Calculated properties

GGA-PBEsol run on tantalum disilicide (TaSi2) (space group P3212), Mg substituting for Ta (MgTa), 1/9 substitution finished: substitution energy E_sub = 2.66 eV
r2SCAN+D3(BJ)-ATM run on YZnGe (space group P63/mmc), Cu substituting for Zn (CuZn), 1/12 substitution finished: density of electronic states g(E) within roughly 0.4 eV on either side of the Fermi level = 0.218 states/eV per atom
optB88-vdW run on MgLaY (space group I4mm), Ca substituting for Mg (CaMg), 1/9 substitution finished: density of electronic states g(E) within roughly 0.4 eV on either side of the Fermi level = 1.193 states/eV per atom
r²SCAN run on ordered BiPTe0.5S0.5 (space group Pmn21) (remark: doubtful: it includes the strain energy of another functional's geometry) finished: E_mix (ref. BiPTe and BiPS, both Pnma) = 17.53 meV/atom
r²SCAN run on Hf2TaSnS8 (space group P3m1), La substituting for Hf (site 2 of 2), 1 in 8 finished: density of electronic states g(E) within roughly 0.4 eV on either side of the Fermi level = 0.263 states/eV per atom
PET-OMat-S (machine-learned potential) run on NbTi3Si3Ge (space group Pm), neutral Nb vacancy (VNb), 32-atom simulation cell, with respect to the elemental phases (remark: doubtful: the cell, or its vacuum, may be too small for this result) finished: formation enthalpy = 0.77 eV
GGA-PBEsol run on SrPt2GaAl (space group I-4m2), Co substituting for Pt (CoPt), 1/10 substitution finished: density of electronic states g(E) within roughly 0.4 eV on either side of the Fermi level = 0.509 states/eV per atom
PET-OMat-S (machine-learned potential) run on SrAuBi (space group P63mc), (11-20)-oriented surface, 4.8 Å thick layer finished: surface energy γ = 0.50 J/m^2